DFT results

- Zr3WCoRuSi3 (Pm): rSCAN (remark: doubtful: it includes the strain energy of another functional's geometry) enthalpy of mixing ΔH_mix from the Amm2 end members Zr3WRu2Si3 and Zr3WCo2Si3 -0.136 meV per atom